Simulation summary

TbPt2Si2 (space group I4/mmm) by r²SCAN -> mean force-constant self-term for Tb 94 N/m, mean force-constant self-term for Pt 112 N/m, mean force-constant self-term for Si 171 N/m
LiSr2Fe2N3 (space group C2/c) by r²SCAN -> mean force-constant self-term for Li 73 N/m, mean force-constant self-term for Sr 102 N/m, mean force-constant self-term for Fe 263 N/m, mean force-constant self-term for N 182 N/m
Cs3SbSe3 (space group #198) by r²SCAN+rVV10 -> mean force-constant self-term for Cs 27 N/m, mean force-constant self-term for Sb 150 N/m, mean force-constant self-term for Se 70 N/m
Ga2MnF6 (space group #15) by r²SCAN+U -> mean force-constant self-term for Mn 169 N/m, mean force-constant self-term for Ga 314 N/m, mean force-constant self-term for F 126 N/m
TaCs3S4 (space group #62) by r²SCAN+rVV10 -> mean force-constant self-term for Cs 30 N/m, mean force-constant self-term for Ta 457 N/m, mean force-constant self-term for S 124 N/m
AgNaF4 (space group #140) by r²SCAN -> mean force-constant self-term for Na 44 N/m, mean force-constant self-term for Ag 491 N/m, mean force-constant self-term for F 127 N/m
V4CaO10 (space group #25) by r²SCAN+U -> mean force-constant self-term for Ca 118 N/m, mean force-constant self-term for V 595 N/m, mean force-constant self-term for O 253 N/m
L21 AlZrCo2 by r²SCAN -> mean force-constant self-term for Co 135 N/m, mean force-constant self-term for Zr 234 N/m, mean force-constant self-term for Al 135 N/m